Computed values

| Formula | Space group | System | Theory | Remark | Result | measured |
|---|---|---|---|---|---|---|
| HfWFe2 | P4/mmm | - | MACE-MPA-0 (machine-learned potential) | - | volume 14.3 Å³ per atom | - |
| C11b Si2W(001) slab | - | thickness t = 7.8 Å | DFT-PBEsol | - | surface energy 2.75 J/m² | - |
| MgTe3 | P-421m | (100) surface, 15.5 Å film | PET-OMat-S (machine-learned potential) | doubtful: the cells may differ in a second way, such as a distortion that only some of them made, so their differences needn't come from the stated change | surface energy -0.22 J/m² | - |
| AgCu2Sn | - | (100) film, about 9 Å thick (on the ordered crystal's own axes), with Al for the outermost Sn | DFT-PBEsol | - | density of states within about 0.2 eV of the Fermi level 0.375 states/eV per atom | - |
| monoclinic Cu2MgSe4Sn(100) slab | C2/m, monoclinic | thickness t = 19.0 Å | DFT-PBE | - | work function 5.37 eV | - |
| rhombohedral Bi2Te3 | R-3m, rhombohedral | atomically thin sheet, 1 layer thick | DFT-PBE | - | ionization potential 5.35 eV | Bi2Te3 (R-3m): ionisation energy 5.3 eV (photoemission threshold) |
| AuCu3-type LaSn3(111) slab | - | thickness t = 5.6 Å | SevenNet-l3i5 (machine-learned potential) | - | surface energy 0.35 J/m² | - |
| Bi3SbS2Se4 | Cm | - | r2SCAN+D3(BJ) | - | density 6.805 g/cm³; mean distance to the nearest neighbour 2.801 Å; lattice constant a 19.32 Å; lattice constant b 4.067 Å; lattice constant c 7.063 Å; β of the conventional cell 96.94 ° | - |
| trigonal LaLi3PSb(11-20) slab | P3m1, trigonal | thickness t = 8.9 Å | DFT-PBE | - | electron affinity 2.98 eV | - |
| monoclinic Al3Pt2Ru | P2/m, monoclinic | - | DFT (r2SCAN) | - | lattice constant a 4.113 Å; lattice constant b 3.262 Å; lattice constant c 6.525 Å; density 11.44 g/cm³; mean distance to the nearest neighbour 2.607 Å; mean distance from Pt to its 14 nearest neighbours 2.804 Å | - |
| K2TaNbO6 | Fm-3m | neutral K vacancy, 40-atom cell | rSCAN | - | theoretical widest gap near the Fermi level 2.474 eV; theoretical gap between filled and empty levels 0.000 eV | undoped KTa0.5Nb0.5O3 (alloy): band gap 3.6 eV |
| ZnSO4 | I-4 | - | PBEsol+D3(BJ) | doubtful: it relaxed to a cell whose proportions differ from the given one's by over 8% | theoretical smallest direct gap 5.181 eV | - |
| In2Al2P3As | Pm | neutral P-on-As antisite, 32-atom cell | DFT-PBEsol | - | mean outward shift of the defect site's first shell of neighbours -0.061 Å; largest shift of a host atom 0.066 Å | - |
| La | - | thin (0001)-oriented layer, ≈9-Å-thick layer | DFT-PBE | - | lattice constant a 3.787 Å; mean distance to the nearest neighbour 3.704 Å; height between the outermost atoms 5.980 Å | - |
| spinel MgGa2O4 | Fd-3m | - | DFT-PBEsol | - | static dielectric constant 10.1 | static permittivity 11.7 (spinel) |
| monoclinic AgAl3(001) slab | C2/m, monoclinic | thickness t = 5.0 Å | MACE-MPA-0 (machine-learned potential) | - | surface energy 0.64 J/m² | - |
| monoclinic SSeSn | C2/m, monoclinic | atomically thin sheet, 3 ML | LDA (VWN) | - | theoretical smallest direct gap 0.871 eV | - |
| trigonal As2B6N3P | P31m, trigonal | - | GFN1-xTB (tight binding) | doubtful: the cell and its end members may not have kept one structure | energy of mixing from B2NP and B2NAs in the P3m1 structure 11.23 meV/atom | - |
| trigonal CdEuInSb2 | P3m1, trigonal | - | DFT-PBEsol | - | density of states within about 0.4 eV of the Fermi level 1.113 states/eV per atom; spin polarisation near the Fermi level 75.68 %; largest spin moment on one atom 6.591 μB | - |
| GaNbS2Se2 | Pm | - | SevenNet-l3i5+D3(BJ) (machine-learned potential) | - | lowest optical phonon at the zone centre (negative if imaginary) -31.37 cm⁻¹ | - |
| trigonal N3NbZr2(10-10) slab | P-3m1, trigonal | thickness t = 11.0 Å | DFT-PBE | doubtful: it includes the strain energy of another functional's geometry | surface energy 2.31 J/m² | - |
| orthorhombic Al6Fe | Cmcm, orthorhombic | neutral vacant iron site, 28-site supercell | DFT-PBEsol | - | mean outward shift of the defect site's first shell of neighbours -0.014 Å; largest shift of a host atom 0.154 Å | - |
| rhombohedral Al2As5In3(11-20) slab | R3m, rhombohedral | thickness t = 8.4 Å | DFT (LDA) | - | electron affinity 4.20 eV | - |
| tetragonal HfO8Si2Zr | I-4m2, tetragonal | silicon-site aluminum (site 1 of 2), 1 of 6 replaced | DFT-PBEsol | - | lattice constant a 6.597 Å; lattice constant c 6.028 Å; mean distance from the doped site to its 4 nearest neighbours 1.732 Å; change in volume per atom 1.146 % | - |